Within BLYP, a sheet of InF2 is found to have an electronic density of states near the Fermi level (within about 0.4 eV) of 0.325 states/eV per atom.